Calculated properties

Compound & Space group & System & Theory & Remark & Ionisation energy [eV] \\
\hline
Hf2TiSnS8 & C2/m & sheet, 1 layer & optB88-vdW & - & 6.75 \\
FrRbCu2Te2 & Cm & (010) surface, 8.7 Å film & MS-B86bl & - & 3.84 \\
iron difluoride (100) & C2/m & d_slab = 7.7 Å & hybrid DFT (HSE06) & not the ground state & 7.13 \\
BaZn2Sb2 & P-3m1 & (11-20) surface, 9.1 Å film & r2SCAN+SOC & - & 3.61 \\
InGa3Se4 & - & neutral In vacancy in a sheet, 32-atom cell & hybrid DFT (HSE06) & doubtful & 6.16 \\
In₄Al₃GaS₆Se₂ & - & nanosheet & PBEsol+D3 & doubtful & 6.22 \\
Cs₂KCrBr₆ (110) & Fm3̄m & d_slab = 15.7 Å & DFT (r2SCAN) & - & 6.07 \\
Cd₂In₂O₅ (112̄0) & R3m & d_slab = 7.1 Å & vdW-DF2 & - & 6.16 \\
silver aluminum diselenide (112̄0) & R3̄m & d_slab = 3.7 Å & TM & - & 5.91 \\
Sn₅S₆Se₄ & - & N on the S site (site 2 of 3) in a sheet, site fraction 1/12 & r2SCAN+rVV10 & doubtful & 6.43 \\
double perovskite Sr₂CuOsO₆ (100) & - & d_slab = 5.3 Å & DFT (r2SCAN) & - & 4.60 \\
ScCuOS & P4/nmm & (100) surface, 7.2 Å film & DFT-PBEsol & doubtful: the cells may differ in a second way, such as a distortion that only some of them made, so their differences needn't come from the stated change & 4.08 \\